Calculations on a Si dangling bond (backed by three Si, a model of the Pb1 centre) near the interface of SiO2 on Si(001) under 1.5% biaxial compression (1.0 Å into the Si from interface 1, Fermi level at the VBM of Si, against H2 molecules) with HISS (remark: one site in one model; not checked against measurements) yield a defect formation energy from the H-passivated site, charge state +1 of 0.96 eV, a defect formation energy from the H-passivated site, charge state 0 of 1.07 eV and a defect formation energy from the H-passivated site, charge state -1 of 2.35 eV.